First-principles data

Ce6PaO12 [R-3]
functional: r2SCAN+U
g(EF): 0.96 per eV per atom

RhNi2Sr [R3m]
functional: r2SCAN
g(EF): 0.87 per eV per atom

La3Au9Ga2 [Immm]
functional: r2SCAN
g(EF): 0.53 per eV per atom

BiBa6S2I3 [C2/m]
functional: r2SCAN+rVV10
g(EF): 0.38 per eV per atom